Simulation summary

1. InNaSe2 (space group R-3m, no. 166): the RPA on a second structure type (on r2SCAN's orbitals) ΔE_RPA(chalcopyrite) 24 meV per atom, magnitude of the RPA energy difference from the chalcopyrite phase 24 meV per atom
2. RbScTe2 (space group R-3m): the RPA on a second structure type (on r2SCAN's orbitals) ΔE_RPA(chalcopyrite) 214 meV per atom, magnitude of the RPA energy difference from the chalcopyrite phase 214 meV per atom
3. IrRbS2 (space group R-3m, no. 166): the RPA on a second structure type (on r2SCAN's orbitals) ΔE_RPA(chalcopyrite) 281 meV per atom, magnitude of the RPA energy difference from the chalcopyrite phase 281 meV per atom